MgCd3Te4 in P-4m2 / HSE06 hybrid DFT / lattice constant a 4.628 Å / lattice constant c 13.06 Å / density 5.176 g/cm³ / mean distance to the nearest neighbour 2.826 Å